DFT results

| crystal | system | method | remark | binding energy (positive if bound) relative to 2 separate atoms of interstitial H 2.8 Å into the amorphous SiO2 (Fermi level at the CBM of orthorhombic Hf0.5Zr0.5O2) [eV] |
|---|---|---|---|---|
| V_O + 2H defect close to the orthorhombic Hf₀.₅Zr₀.₅O₂(100)/amorphous SiO₂ interface | 1.9 Å into the amorphous SiO2 from interface 1 | HSE06 | one site in one model; not checked against measurements | 0.05 |